When a (100)-oriented Er2MgSe4 spinel surface is calculated with DFT (r2SCAN) (remark: on (100), next to Er, Mg and Se), the energy of dissociatively adsorbed H2 with adjacent fragments, using the r²SCAN functional is 0.03 eV.
We ran DFT (r2SCAN) on the (100) surface of Ti6PtAu in Pm-3 (remark: on the Ti2Au side of (100), next to Au and Ti) and found that its energy of dissociatively adsorbed H2 with adjacent fragments, using the r²SCAN functional is -1.80 eV.
We ran DFT (r2SCAN) on a (100)-oriented BiZr2O2 surface in No. 139 (remark: on (100), next to Zr) and found that its energy of dissociatively adsorbed H2 with adjacent fragments, using the r²SCAN functional is -1.31 eV.
We ran DFT (r2SCAN) on a (110)-oriented B2 NiAl surface (remark: on (110), next to Al and Ni) and found that its energy of dissociatively adsorbed H2 with adjacent fragments, using the r²SCAN functional is -0.63 eV.